First-principles data

Formula & Space group & System & Theory & Remark & Work function [eV] \\
\hline
Ba2YMoO6 & Fm-3m, #225 & (1 1 0) surface, thickness t = 11.8 Å & r2SCAN+SOC & - & 3.03 \\
HfZr2Rh3 & Immm, #71 & (0 1 0) surface, thickness t = 8.7 Å & HSE & - & 4.11 \\
Pd5S2 & C2/c, #15 & (0 0 1) surface, thickness t = 5.3 Å & HSEsol & - & 5.63 \\
Pd2AuSn4 & R-3m, #166 & (10-11) surface, thickness t = 7.5 Å & optB88-vdW & - & 4.38 \\
Ca3NiAl3Si2 & P-62m, #189 & (10-10) surface, thickness t = 11.8 Å & HSE & - & 3.05 \\
Ba5Mg4Ga & - & (110)-oriented slab, roughly 9 Å in thickness, a {110} face of the cubic parent, outermost gallium substituted with tin & HSE & - & 2.57 \\
Pt2Ni3Al5 & P4/mmm, #123 & (1 0 1) surface, thickness t = 8.7 Å & GGA-PBEsol & - & 4.33 \\
Hf3Sb & I-4, #82 & (1 0 0) surface, thickness t = 11.1 Å & HSE03 & - & 3.55 \\
CoNiAl6 & R3m, #160 & (11-20) surface, thickness t = 5.5 Å & GGA-PBEsol & - & 4.27 \\
Ni2AuCu8 & C2/m, #12 & (0 0 1) surface, thickness t = 16.5 Å & vdW-DF3-opt1 & - & 4.72 \\
PtN2 & - & (001)-oriented slab, film thickness ~12 Å & HSE & - & 5.05 \\
NiCuAl4 & P-3m1 & (10-10) surface, 9.8 Å film & MS0 & - & 4.10 \\
Ag2In & - & (101)-oriented slab, roughly 8 Å in thickness, a {610} face of the cubic parent, outermost indium substituted with bismuth & r²SCAN & - & 4.23 \\
Sc3Ir2Cu & Cmmm, #65 & (1 0 0) surface, thickness t = 6.8 Å & r2SCAN+SOC & - & 3.76 \\
Ti2WRh & P4/mmm, #123 & (1 1 0) surface, thickness t = 4.4 Å & GGA-PBEsol & - & 4.12 \\
Ru4Rh & P-3m1, #164 & (10-10) surface, thickness t = 9.3 Å & HSE & - & 4.77 \\
ZrNi2Al5 & I4/mmm & (100) surface, 8.0 Å film & HSE & - & 4.43 \\
TiCo5 & Cmmm, #65 & (1 0 0) surface, thickness t = 3.5 Å & r²SCAN & doubtful & 4.11 \\
Y2ZrAs3 & I4/mmm, #139 & (1 1 0) surface, thickness t = 11.2 Å & mBEEF & - & 3.57 \\
Fe3B2 & P4/mbm, #127 & (1 0 1) surface, thickness t = 3.8 Å & GGA-PBEsol & - & 4.57 \\
MgPd3Cu2 & - & (10-10)-oriented slab, roughly 7 Å in thickness, corresponding to a {211} face of the cubic parent & GGA-PBEsol & - & 4.79 \\
CoPdNi2 & P4/mmm & (110) surface, 5.4 Å film & HSE & doubtful: the run may have ended in a false, metastable or unconverged electronic or spin state & 4.49 \\
MgPdGa & P-62m, #189 & (10-10) surface, thickness t = 14.9 Å & GGA-PBEsol & - & 4.29 \\
RuCrP2 & Pmc2_1, #26 & (1 1 0) surface, thickness t = 8.1 Å & HSE & - & 5.29 \\